{"formula": "(Mg_Ga + H) near the a-SiO2/a-InGaZnO4 interface (model 2)", "case": "3.9 Å into the a-InGaZnO4 from interface 1", "xc": "HISS", "remark": "one site in one model; a metastable level in HSE06; the same calculation in HSE06 missed its lab check", "(+2/+1) charge transition level above the a-InGaZnO4 VBM [eV]": 2.07}
{"formula": "silicon substituting for hafnium near the interface of amorphous HfO2 on amorphous InGaZnO4", "case": "6-coordinated site (all O) in amorphous HfO2, 2.5 Å away from interface 2", "xc": "TASK", "remark": "one site in one model; one charge is only metastable; the glass itself may hold the carrier; includes a wider rearrangement of the stack; the same calculation in HSE06 missed its lab check", "(+1/0) charge transition level above the a-InGaZnO4 VBM [eV]": -0.02}
{"formula": "V_O + SH complex near the a-Al2O3/a-InGaZnO4 interface", "case": "0.2 Å into the a-InGaZnO4 from interface 1", "xc": "HISS", "remark": "one site in one model; the passivant doesn't stay bonded at the defect; the same calculation in HSE06 missed its lab check", "(+4/+3) charge transition level above the a-InGaZnO4 VBM [eV]": 1.18, "(+3/+1) charge transition level above the a-InGaZnO4 VBM [eV]": 2.46}